DFT results

1. C14 HfAl2 (P63/mmc), +1.6% biaxial strain in the (0001) plane: DFT (PBEsol) average DOS within approximately ±0.4 eV of the Fermi level 0.382 states/eV per atom, strain energy per atom 7.255 meV atom⁻¹, mean in-plane stress (negative in compression) 4.209 GPa
2. tetragonal ordered Hf₀.₅Zr₀.₅O₂ (#115), at 5 GPa: SevenNet-0 (machine-learned potential) atomic volume 11 Å^3/atom
3. hexagonal Hf₆VSiC₄ (#187): PET-OMat-S (machine-learned potential) (remark: without LO-TO splitting) highest-frequency Γ mode without LO–TO splitting 652 cm-1
4. tetragonal NaGaTe₂ (#140): MACE-MPA-0 (machine-learned potential) E_form -0.6 eV atom⁻¹
5. Ru3Co (P-6m2): MACE-MPA-0 (machine-learned potential) E_form 0.1 eV atom⁻¹
6. orthorhombic Cs₃KRb₂Cl₃Br₃ (#35): PBE+D3 calculated lowest direct bandgap 4.315 eV
7. Mg2Co3O5 (I-4m2): rigid-ion Morse (force field) stiffness matrix element C44 59.87 GPa, Poisson's ratio (Voigt–Reuss–Hill average) 0.378, polycrystalline longitudinal sound velocity 6.204 km/s, transverse elastic wave velocity in the polycrystal 2.744 km/s, Debye temperature ΘD from the average sound velocity 402.2 K
8. hexagonal TaW₃C₂ (#194): SevenNet-0 (machine-learned potential) frequency of the lowest Γ-point optical mode (negative values denote imaginary frequencies) -40.96 cm-1
9. zinc blende cadmium(II) sulfide, -1% biaxial strain in the (001) plane: hybrid DFT (HSE06) calculated lowest direct bandgap 1.825 eV; vs experiment: unstrained CdS (sphalerite, F-43m): band gap = 2.4 eV
10. rhombohedral Th₂Zn₁₇ (#166): DFT (r2SCAN) average DOS within approximately ±0.4 eV of the Fermi level 0.222 states/eV per atom
11. CoNiAl2 (P21), -3% uniaxial strain along [100], other dimensions held: EAM (force field) strain energy per atom 9.758 meV atom⁻¹, uniaxial normal stress (compression negative) -10.02 GPa
12. rhombohedral ordered In₀.₆Al₀.₄P (#160): PET-MAD-S 1.6 (machine-learned potential) (remark: without LO-TO splitting) highest-frequency Γ mode without LO–TO splitting 457 cm-1
13. tetragonal ordered CdSe₀.₅Te₀.₅ (#115), +3% biaxial strain in the (001) plane, other dimensions held: PET-MAD-S 1.6 (machine-learned potential) strain energy per atom 14.71 meV atom⁻¹, mean in-plane stress (negative in compression) 2.313 GPa
14. monoclinic HfTiTa₂Si₈ (#6), -2.4% biaxial strain in the (001) plane: DFT (PBE) atomic volume 15 Å^3/atom
15. monoclinic CdZnW₂O₈ (#3), at 10 GPa: HSE06@PBE calculated bandgap 4.7 eV
16. hexagonal WV₂ReS₈ (#187): PBE+D3(BJ) ρ_calc 6.051 g/cm3, average nearest-neighbour interatomic distance 2.370 angstrom, unit cell dimension a 3.150 angstrom, c-axis length 23.27 angstrom, V-site bond length averaged over the 6 nearest neighbours 2.343 angstrom